an O vacancy holding one H in amorphous In-Ga oxide (In:Ga = 1:2), mean over 6 sites with 1 In + 2 Ga around the site; HSE06 (remark: a learned potential made the glass; not checked against measurements); reaction energy per H for filling the vacancy from H2 gas (negative = favorable), charge state +2 when empty and +1 when filled, Fermi level at the CBM: -0.24 eV
single H trapped at an O vacancy in amorphous In–Nb–O with an In:Nb cation ratio of 5:1, averaged across sites; r2SCAN (remark: a learned potential made the glass; not checked against measurements); reaction energy per H for filling the vacancy from H2 gas (negative = favorable), charge state 0 when empty and +1 when filled, Fermi level at the CBM: -0.44 eV; reaction energy per H for filling the vacancy from H2 gas (negative = favorable), charge state +2 when empty and +1 when filled, Fermi level at the CBM: 0.07 eV
an O vacancy holding one H in amorphous SnO2, mean over sites; HSE06 (remark: a learned potential made the glass; not checked against measurements); reaction energy per H for filling the vacancy from H2 gas (negative = favorable), charge state 0 when empty and +1 when filled, Fermi level at the CBM: -0.60 eV; reaction energy per H for filling the vacancy from H2 gas (negative = favorable), charge state +2 when empty and +1 when filled, Fermi level at the CBM: 0.29 eV
an O vacancy holding one H in amorphous In-Ti oxide (In:Ti = 5:1), mean over sites; DD-PBE0 (remark: a learned potential made the glass; not checked against measurements); reaction energy per H for filling the vacancy from H2 gas (negative = favorable), charge state 0 when empty and +1 when filled, Fermi level at the CBM: -0.14 eV; reaction energy per H for filling the vacancy from H2 gas (negative = favorable), charge state +2 when empty and +1 when filled, Fermi level at the CBM: -0.62 eV